First-principles data

When a neutral missing Zn atom in AcZn2PN4 (I-42m, tetragonal) (32-atom simulation cell) is calculated with r2SCAN+D4 (remark: doubtful: the moment doesn't fit the electron count, so bands are partly filled on this k-mesh), the total spin magnetic moment of the cell is 0.882 μB and the largest local magnetic moment (spin contribution) is 0.051 μB.
We ran r2SCAN+rVV10 on a substitutional Bi impurity at the Co site in wurtz-kesterite Li2CoSnS4 (1/4 substitution) and found that its total spin magnetic moment of the cell is 8 μB and its largest local magnetic moment (spin contribution) is 2.433 μB.
When a neutral missing In atom (site 1 of 2) in CsTlIn2I4 (P2/m, monoclinic) (32-atom simulation cell) is calculated with r2SCAN (remark: doubtful), the total spin magnetic moment of the cell is 1 μB.
We ran PBEsol on a substitutional Ti impurity at the Nb site in ordered LiTa0.5Nb0.5O3 (P4mm, tetragonal) (1/4 substitution) (remark: doubtful) and found that its total spin magnetic moment of the cell is 0.104 μB and its largest local magnetic moment (spin contribution) is 0.012 μB.
We ran r2SCAN on a neutral missing O atom (site 1 of 3) in FeSO4 (Pmn2_1, orthorhombic) (24-atom simulation cell) (remark: not the ground state) and found that its total spin magnetic moment of the cell is 16 μB and its largest local magnetic moment (spin contribution) is 3.583 μB.
When a substitutional Cu impurity at the Si site in ε-CoSi (1/16 substitution) is calculated with PBEsol (remark: doubtful: the moment doesn't fit the electron count, so bands are partly filled on this k-mesh), the total spin magnetic moment of the cell is 2.454 μB and the largest local magnetic moment (spin contribution) is 0.216 μB.
We ran PBEsol on a substitutional Cl impurity at the S site in AgInGeS4 (I-4, tetragonal) (1/20 substitution) and found that its total spin magnetic moment of the cell is 1 μB and its largest local magnetic moment (spin contribution) is 0.205 μB.
When a neutral missing Cl atom in CsLiTeCl6 (P312, trigonal) (27-atom simulation cell) is calculated with PBEsol, the total spin magnetic moment of the cell is 1 μB and the largest local magnetic moment (spin contribution) is 0.355 μB.
When a substitutional Fe impurity at the Mo site in tetragonal BaMoO4 (1/4 substitution) is calculated with PBEsol, the total spin magnetic moment of the cell is 2 μB and the largest local magnetic moment (spin contribution) is 1.230 μB.
We ran LDA on As substituting for S in LaSAt (R-3m) (1 in 8) and found that its total spin magnetic moment of the cell is 1 μB and its largest local magnetic moment (spin contribution) is 0.534 μB.
When a substitutional Sb impurity at the S site (site 6 of 6) in HfZrTiS6 (P3m1, trigonal) (1/24 substitution) is calculated with MS1 (remark: doubtful: the moment doesn't fit the electron count, so bands are partly filled on this k-mesh), the total spin magnetic moment of the cell is 0.556 μB and the largest local magnetic moment (spin contribution) is 0.119 μB.
We ran PBEsol on a substitutional As impurity at the O site (site 2 of 3) in Y4S3O4 (Amm2, orthorhombic) (1/12 substitution) (remark: doubtful) and found that its total spin magnetic moment of the cell is 0.111 μB and its largest local magnetic moment (spin contribution) is 0.044 μB.
When a neutral Rb vacancy in Rb2CaMgSb2 (P-4m2) (24-atom cell) is calculated with WC (remark: doubtful), the total spin magnetic moment of the cell is 0.418 μB and the largest local magnetic moment (spin contribution) is 0.031 μB.
When Pd substituting for Rh in Sr3ScRhO6 (R-3c) (1 in 4) is calculated with r2SCAN, the total spin magnetic moment of the cell is 1 μB and the largest local magnetic moment (spin contribution) is 0.598 μB.
When a substitutional Cl impurity at the O site (2-fold site) in MnHfAs2O8 (I-4m2, tetragonal) (1/24 substitution) is calculated with PBEsol (remark: not the ground state), the total spin magnetic moment of the cell is 14 μB and the largest local magnetic moment (spin contribution) is 4.208 μB.
When a neutral Cs vacancy (site 2 of 2) in Cs3Li2Br5 (Imm2) (30-atom cell) is calculated with r2SCAN (remark: doubtful: the moment doesn't fit the electron count, so bands are partly filled on this k-mesh), the total spin magnetic moment of the cell is 0.666 μB and the largest local magnetic moment (spin contribution) is 0.128 μB.
When Hf substituting for Y in beta-Y2Si2O7 (C2/m) (1 in 6) is calculated with LDA, the total spin magnetic moment of the cell is 0.926 μB.
When a substitutional Mn impurity at the Cu site in HfPt6Cu (P4/mmm, tetragonal) (1/4 substitution) is calculated with r2SCAN (remark: doubtful), the total spin magnetic moment of the cell is 4.389 μB.
When neutral W on the S site (site 5 of 7) in ordered W0.75Mo0.25S1.75Se0.25 (Pm, monoclinic) (24-atom simulation cell) is calculated with r2SCAN, the total spin magnetic moment of the cell is 2 μB and the largest local magnetic moment (spin contribution) is 1.264 μB.
We ran LDA on the neutral H interstitial in BiF3 (Pnma, orthorhombic) (32-atom simulation cell) (remark: doubtful) and found that its total spin magnetic moment of the cell is 0.000 μB and its largest local magnetic moment (spin contribution) is 0.000 μB.
We ran HSE06 on neutral Se on the Ag site in Ag2CoSn3Se8 (R-3m, rhombohedral) (28-atom simulation cell) and found that its total spin magnetic moment of the cell is 0.992 μB and its largest local magnetic moment (spin contribution) is 1.020 μB.
When a substitutional Te impurity at the Br site in ordered Ca2NBr0.5I0.5 (R-3m, rhombohedral) (1/4 substitution) is calculated with r2SCAN (remark: doubtful: the moment doesn't fit the electron count, so bands are partly filled on this k-mesh), the total spin magnetic moment of the cell is 0.775 μB and the largest local magnetic moment (spin contribution) is 0.172 μB.
We ran mTASK on neutral Co on the S site in CoPS (Pmn2_1, orthorhombic) (24-atom simulation cell) and found that its total spin magnetic moment of the cell is 3 μB and its largest local magnetic moment (spin contribution) is 2.319 μB.
We ran r2SCAN on a substitutional Hf impurity at the Al site in monoclinic AlNbO4 (C2/m, monoclinic) (1/6 substitution) and found that its total spin magnetic moment of the cell is 1 μB.
When neutral In on the Cu site in Cu2InO4 (I4_1/a, tetragonal) (28-atom simulation cell) is calculated with HSE12s, the total spin magnetic moment of the cell is 4 μB and the largest local magnetic moment (spin contribution) is 0.769 μB.
We ran HSE06 on Ga substituting for Co in CoAl11 (P-3m1) (1 in 4) (remark: doubtful) and found that its total spin magnetic moment of the cell is 3.384 μB.
When S substituting for Cl in La2CN3Cl (Cmmm) (1 in 4) is calculated with N12 (remark: doubtful), the total spin magnetic moment of the cell is 0.333 μB and the largest local magnetic moment (spin contribution) is 0.063 μB.
When a substitutional Y impurity at the Sc site in UScS3 (Cmcm, orthorhombic) (1/6 substitution) is calculated with HISS, the total spin magnetic moment of the cell is 17.31 μB and the largest local magnetic moment (spin contribution) is 2.451 μB.
When a substitutional Cl impurity at the S site (site 1 of 3) in BaCaGeS4 (P2_1/m, monoclinic) (1/16 substitution) is calculated with LDA, the total spin magnetic moment of the cell is 1 μB and the largest local magnetic moment (spin contribution) is 0.239 μB.
We ran r2SCAN+D3(BJ) on a neutral H interstitial in LiYB4H16 (P-42m) (44-atom cell) and found that its total spin magnetic moment of the cell is 1 μB and its largest local magnetic moment (spin contribution) is 0.354 μB.
We ran MGGAC on the neutral H interstitial in frankdicksonite (BaF2) (24-atom simulation cell) and found that its total spin magnetic moment of the cell is 1 μB and its largest local magnetic moment (spin contribution) is 0.378 μB.
We ran r2SCAN on a neutral missing In atom (site 2 of 2) in ordered In0.5Al0.5N (Pmn2_1, orthorhombic) (32-atom simulation cell) and found that its total spin magnetic moment of the cell is 3 μB and its largest local magnetic moment (spin contribution) is 0.576 μB.